HSE06@PBE gives the trigonal ordered Ga0.5Al0.5Sb (11-20) surface (P3m1) (thickness t = 6.5 Å) a valence band maximum below the vacuum level of 5.27 eV.
RPBE predicts that CsRbMg2Br3I3 (P-6m2) has a calculated Eg of 3.45 eV.
r²SCAN predicts that a 2D slab of MoTe2 has an a-axis lattice constant of 3.561 angstrom and a z_max − z_min of the atomic positions of 3.582 angstrom.
r²SCAN gives the lonsdaleite-type Sn (0001) surface (hydrogen-terminated film, 7.6 Å thick) a calculated min. direct gap of 0.426 eV. In experiments on bulk Sn (α, Fd-3m), the band gap is 0.0 eV (0 K).